Calculated properties

The band of the umbrella of CH3 bonded to Si (3 modes per cell) at the reacting site before the step O-SiMe3* + SiH2(NEt2)2 → O-SiH2(NEt2)* + SiMe3(NEt2) (earlier: SiMe3(NMe2) binds at O-H and loses NMe2 as HNMe2) on α-cristobalite SiO2(101) with 4.9 single silanols per nm² (1.6 nm² cell) was studied in r2SCAN+rVV10 (remark: such values missed their lab check in r2SCAN+rVV10), where its intensity-weighted mean harmonic frequency equals 1272 cm^-1 and its harmonic frequency with H replaced by D equals 1013 cm^-1.